platinum [#225] was studied in r²SCAN, where its Pt spin magnetic moment ms equals 0.00 μ_B.